Calculated properties

melt-quenched amorphous InGaZnO4 (quench rate 270 K/ps), O atom (neighbours Ga at 1.88 Å (which has 5 O), In at 2.15 Å (5 O), Ga at 2.15 Å (5 O); 2.63 Å from the defect) at an O vacancy holding one H (charge +1; as H on metal; the missing O was bonded to 1 In, 1 Ga and 2 Zn; nearest metals Ga at 1.9 Å, In at 2.2 Å, Zn at 2.3 Å, Zn at 2.5 Å and Zn at 3.6 Å)
functional: DFT-r2SCAN
remark: such values missed their lab check; a learned potential made the glass; includes a lasting rearrangement of the glass
quadrupole coupling C_Q of ¹⁷O: 5.03 MHz
field-gradient asymmetry η: 0.41

rearranged form of amorphous Si3N4 with NH2 and NH, after adsorbing 1.7 HCl per nm², removal of one surface atom as NH3(g), 1.16 nm² cell
functional: RPBE//r²SCAN+rVV10
remark: not checked against measurements; a rebuilt layer, which a real surface needn't reach; an upper bound; one patch of a glass that a learned potential made
removal energy (at the easiest site found, with any ligands taken from the surface): 2.11 eV

amorphous WO3 slab with a surface OH density of 4.1 per nm², modeling the native oxide on tungsten, reaction O-H* + HfCl4 → O-HfCl3* + HCl at a full inhibitor layer of (dimethylamino)trimethylsilane (bound by SiMe3(NMe2) + H* → SiC3H9* + C2H7N; 2.7 per nm²), 1.46 nm² cell, gas at 10 Pa
functional: transition-state theory on HSE06-D3(BJ)//r²SCAN+rVV10
remark: not checked against measurements; from a constrained structure, not a true saddle; one patch of a glass that a learned potential made; the true top may be higher; with estimated vibrations
log10 of the net rate per site in s⁻¹, ignoring competing reactions (150 °C): -16.9
log10 of the net rate per site in s⁻¹, ignoring competing reactions (250 °C): -13.8
log10 of the net rate per site in s⁻¹, ignoring competing reactions (350 °C): -11.7

bare C54-TiSi2(001), C atom (bonded to H and 2 C; one of 4 alike) of intact adsorbed benzotriazole, coverage 0.64 per nm²
functional: RPBE ΔSCF on r²SCAN+rVV10 geometries
remark: its lab check passed, but had no case like this; the thin slab distorts; the surface is metastable, as it has a lower form
core-level C 1s binding energy (from the Fermi level, calibrated to one measured line): 284.75 eV

the gas-phase dissociation SnOBr → SnO + Br
functional: CCSD(T)//ωB97X-D3(BJ)
remark: not checked against measurements
bond dissociation energy at 0 K: 1.13 eV

decomposition of adsorbed CHCHCCCHO to adsorbed CCCHO and adsorbed C2H2 on the Mo(321) surface
functional: harmonic transition-state theory on r²SCAN+rVV10//rev-vdW-DF2
remark: the same calculation in rev-vdW-DF2 missed its lab check on barriers
log10 of the forward rate constant in s⁻¹ (200 °C): 7.8
log10 of the forward rate constant in s⁻¹ (300 °C): 8.7
log10 of the forward rate constant in s⁻¹ (400 °C): 9.4
log10 of the backward rate constant in s⁻¹ (300 °C, per site at unit coverages): 1.0

amorphous indium gallium zinc oxide with an atomic ratio of In:Ga:Zn = 5:1:6, O atom (bonded to 2 In and 2 Zn; 3.46 Å from the defect) at interstitial H (charge +1; as a hydroxyl; nearest metals Zn at 2.6 Å, Ga at 2.7 Å, Zn at 2.8 Å, Zn at 2.8 Å and In at 2.9 Å)
functional: DFT-r2SCAN
remark: such values missed their lab check; a learned potential made the glass; the sign means little, as η is near 1
quadrupole coupling C_Q of ¹⁷O: -1.59 MHz
field-gradient asymmetry η: 0.94

zinc blende Al0.83Sc0.17N with La on 2.08% of the cation sites, stress-free, one quasi-random Al39Sc8LaN48 cell
functional: DFT-r2SCAN
remark: not checked against measurements
lattice constant a: 4.478 Å

an isolated pair of neutral Ne and Lu atoms, lowest electronic state found, head-on collision, by centre-of-mass energy
functional: scalar-relativistic CCSD(T)
remark: not checked against measurements
distance of closest approach (at 3000 eV): 0.3462 Å

aqueous equilibrium [SnF3]⁻ + F⁻ ⇌ [SnF4]²⁻
functional: ωB97M-V/SMD//B3LYP-D4 with no outer waters
remark: this method missed its lab check; the method's mean absolute error on like measurements is 8.1 log units
log10 of the binding constant at 25 °C: 1.6
standard Gibbs energy of reaction at 25 °C: -9.2 kJ/mol

osmium (P6_3/mmc), freestanding [2-1-10]-oriented nanowire, 0.96 nm in diameter,, 14 atoms per repeat, 300 K, current along the wire
functional: PBEsol on rescaled r²SCAN geometries
remark: not checked against measurements; functionals differ widely on its moments
ballistic conductance (Fermi level shifted by -0.2 eV): 13.8 G₀
ballistic conductance (Fermi level shifted by -0.1 eV): 14.9 G₀
ballistic conductance (Fermi level shifted by +0.1 eV): 15.5 G₀
ballistic conductance (Fermi level shifted by +0.2 eV): 14.3 G₀

surface obtained by adsorbing 0.6 HBr per nm² on the bare (111) face of bixbyite-structured In2O3, 1.78 nm² cell
functional: RPBE//r²SCAN+rVV10
shift of the vacuum level from the unmodified surface (against the potential deep in the slab): -0.01 eV

SiCl2OC(CH3)(CHC(CH3)(O))* → acac* + SiCl2* on the Si-terminated NiSi2(111) surface, acac: acetylacetonate
functional: r²SCAN+rVV10//rev-vdW-DF2
remark: the same calculation in rev-vdW-DF2 missed its lab check
activation barrier from the adsorbed reactant: 1.76 eV

amorphous In-Zn oxide (In:Zn = 2:1), O atom (of those within 4 Å) whose 1s level changes most at interstitial H (charge -1)
functional: HSE06 on r²SCAN geometries
remark: such values missed their lab check; a learned potential made the glass; some sites aren't minima in HSE06; most sites probably have a lower form
size of the quadrupole coupling C_Q of ¹⁷O (mean over 8 sites): 3.69 MHz
size of the quadrupole coupling C_Q of ¹⁷O (lowest of 8 sites): 1.44 MHz
size of the quadrupole coupling C_Q of ¹⁷O (highest of 8 sites): 5.53 MHz
scatter (1σ) of the size of the quadrupole coupling C_Q of ¹⁷O (over 8 sites): 1.50 MHz

a-GaZnO (Ga:Zn = 5:1), Ga atom (bonded to 4 O and 1 H; to 4 O without the defect; 1.99 Å from the defect) at interstitial H (charge -1; as H on metal; nearest metals Ga at 1.7 Å, Ga at 2.0 Å, Ga at 2.2 Å, Ga at 2.7 Å and Ga at 2.9 Å)
functional: DFT-r2SCAN
remark: such values missed their lab check; a learned potential made the glass; usually not the lowest form at this charge; the sign means little, as η is near 1
quadrupole coupling C_Q of ⁷¹Ga: -13.7 MHz
field-gradient asymmetry η: 0.99

compacted amorphous SiO2, one CO molecule
functional: r²SCAN on r²SCAN+rVV10 geometries
remark: not checked against measurements; the glass is a bond-switching model
solution energy at the lowest site (from the free gas, negative if bound, median over 5 cells): 0.19 eV

the gas-phase dissociative electron attachment e⁻ + Mo(NtBu)Br → Mo(NtBu) + Br⁻
functional: r²SCAN-D4//ωB97X-D3(BJ)
remark: not checked against measurements; a ground state's spin is unsure
thermochemical threshold energy at 0 K: 1.54 eV

CH3C(CH3)NH(ads) on nitrogen-terminated ε-TaN(10-11)
functional: RPBE//rev-vdW-DF2
remark: the same calculation in rev-vdW-DF2 missed its lab check on binding energies
harmonic free energy of adsorption at 10 Pa (200 °C): -0.16 eV
harmonic free energy of adsorption at 10 Pa (300 °C): 0.14 eV
harmonic free energy of adsorption at 10 Pa (400 °C): 0.43 eV

acac adsorbed on Al/Rh-terminated RhAl(110), acac: acetylacetonate
functional: RPBE//rev-vdW-DF2
remark: the same calculation in rev-vdW-DF2 missed its lab check
formation energy (against CH4(g), H2O(g) and H2(g)): 6.42 eV

first transition state in the aqueous cleavage of the Si-Si bond of SiF-Si across the dimer of a nine-atom cage cut from Si(100) and capped with H (a cluster model of silicon) by water, 3 further explicit waters, in pure water, direct path with no adduct; at this point: Si-O forms, Si-Si breaks and H transfer
functional: B3LYP-D4/C-PCM
Si-Si distance (bond to the leaving group): 3.553 Å
magnitude of the imaginary frequency: 108 cm-1
Si-O distance (forming bond): 1.678 Å
angle between the forming bond and the bond to the leaving group: 88 degrees

ZB gallium arsenide, As vacancy defect, charge +2, spin 1/2, about C3v symmetry, nucleus: Ga with 3 As at 2.41 to 2.42 Å, with the most spin, mean of 3 alike
functional: DD-PBE0 on HSE06 geometries
remark: this charge is never the stable one
net spin on the atom (in its Voronoi cell): 0.184 electrons

the gas-phase dissociation BMe2(SiCl3)⁻ → BMe2 + SiCl3⁻
functional: ωB97M-V//ωB97X-D3(BJ)
remark: not checked against measurements
dissociation energy at 0 K: 1.87 eV

CH2NH2 adsorbed on the Si-terminated (112) surface of tetragonal WSi2
functional: r²SCAN+rVV10//rev-vdW-DF2
remark: the same calculation in rev-vdW-DF2 missed its lab check
formation energy (against CH4(g), NH3(g) and H2(g)): 0.33 eV

bare W(110) slab, reaction MoCp2H2 → MoH(C5H5)2* + H* (MoCp2H2 = bis(cyclopentadienyl)dihydridomolybdenum) at a full inhibitor layer of aniline (bound by aniline → C6H6N* + ½ H2; 2.0 per nm²), less one molecule per cell,, 1.48 nm² cell
functional: r²SCAN+rVV10
remark: not checked against measurements
reaction energy (from the separated reactants to the adsorbed products): -4.77 eV